DFT results

We ran r2SCAN+rVV10//rev-vdW-DF2 on the surface reaction N2O* → N2* + O* over Ir(111) at a Me-amd coverage of 2.5 per nm² (1.61 nm² cell, Me-amd: N,N'-dimethylacetamidinate) (remark: not checked against measurements) and found that its reaction energy with each species adsorbed separately is -1.99 eV.